Crystal  Symmetry  Functional  As 4s orbital occupancy per atom  Centre of gravity of the occupied As 4s states with respect to the Fermi energy [eV]  As 4p orbital occupancy per atom  Centre of gravity of the occupied As 4p states with respect to the Fermi energy [eV]  P 3p orbital occupancy per atom  Centre of gravity of the occupied P 3p states with respect to the Fermi energy [eV]
Sr8AsP5  I-4, No. 82  r²SCAN+rVV10  1.8  -9.12  4.8  -0.92  4.8  -0.87